Calculated properties

crystal & method & remark & maximum Si-I bond length within the adsorbate [Å] \\
\hline
SiI3OC(CH3)(CHC(CH3)(O)) on the Ni/Si termination of NiSi(111) & rev-vdW-DF2 & a lower, chelated state may have been missed & 2.54 \\